4H-SiC (P63mc), S on Si's site, 4H polytype, charge +2, C3v symmetry by RPBE at r²SCAN's lattice -> average distance between the defect S atom and 4 neighboring C atoms 1.801 Å